First-principles data

| Crystal | Symmetry | System | Theory | Remark | Local magnetic moment on Co in the transition state [μB] |
|---|---|---|---|---|---|
| Ti2AlC | P63/mmc | Co migration by the interstitial mechanism | HSE06 on r²SCAN geometries | a hybrid on so coarse a k-mesh is unreliable in a metal | 1.76 |